Calculated properties

At the r2SCAN+rVV10 level, a T-phase (P42/nmc) Hf0.5Zr0.5O2 (001) film with 6 layers of metal ions and vacuum on both sides (top and bottom each with 1 replacement(s) of one O by 2 F per 26 Å² cell, alternating atomic layers of Hf and Zr, (hkl) in the 3.6 × 3.6 × 5.2 Å setting) (remark: not checked against measurements; the film left that phase as it relaxed, and what it became depends on the search) shows a mean cation Bader charge in cation layer 1 (counted from the surface, mean of both faces) of 2.67 e, a mean cation Bader charge in cation layer 2 (counted from the surface, mean of both faces) of 2.66 e and a mean cation Bader charge in cation layer 3 (counted from the surface, mean of both faces) of 2.66 e.